Computed values

CeLi2P2 (space group P-3m1), temperature: 300, grain: 50, mass of: Ce, mass: 232.0 | Boltzmann equation in r²SCAN+rVV10, with Ce's mass set to 232 | mean lattice thermal conductivity at 300 K by the Boltzmann equation in r2SCAN, with one element's mass changed 9.23 W/(m K) | lattice thermal conductivity in its best direction at 300 K by the Boltzmann equation in r2SCAN, with one element's mass changed 10.75 W/(m K) | lattice thermal conductivity in its worst direction at 300 K by the Boltzmann equation in r2SCAN, with one element's mass changed 6.20 W/(m K) | ratio of the best direction's lattice thermal conductivity to the worst's at 300 K by the Boltzmann equation in r2SCAN, with one element's mass changed 1.74 | mean lattice thermal conductivity with one isotope of each element at 300 K by the Boltzmann equation in r2SCAN, with one element's mass changed 9.30 W/(m K) | mean width of the phonons, as a share of their frequency, at 300 K by the Boltzmann equation in r2SCAN, with one element's mass changed 1.33 %